Crystal, Symmetry, Functional, Remark, Debye temperature from elastic constants [K], measured
MgSr2TeO6, C2/m, DFT-PBEsol, -, 427.8, -
AuSnSb (gold tin antimonide), P3m1, DFT-PBEsol, -, 157.1, -
Sr2HfTe4 (strontium hafnium telluride), Pbam, DFT-PBEsol, -, 179.8, -
BiGaO3 (bismuth gallium oxide), R-3, rVV10, doubtful: it relaxed to a cell whose proportions differ from the given one's by over 8%, 287.4, -
post-perovskite magnesium metasilicate, -, DFT (r2SCAN), -, 924.9, MgSiO3 (phase not stated): Debye temperature 710 K
KAu3S2, P-3m1, DFT-PBEsol, -, 101.7, -
intermetallic Mg2ScZn, F-43m, DFT-PBEsol, -, 395.2, -
CsBrCl2 (caesium dichlorobromide), R-3m, hybrid DFT (HSE06), -, 116.9, -
InBPAs, Pmm2, PET-OMat-S (machine-learned potential), -, 281.5, -
B5N4P, Imm2, PET-OMat-S (machine-learned potential), -, 1558, -
intermetallic CoGa, R-3m, DFT (r2SCAN), -, 453.5, -
intermetallic VWAl, I4mm, DFT-PBEsol, -, 421.4, -
intermetallic Mn3Fe5, R32, MEAM (force field), -, 436.1, -
CaAuAs (calcium gold arsenide), P-6m2, optPBE-vdW, -, 203.3, -
ZnAlGaSe4, I-4, PET-OMAD-S (machine-learned potential), -, 267.5, -
NiV2O6 (nickel metavanadate), C2/m, DFT-PBEsol, -, 374.2, -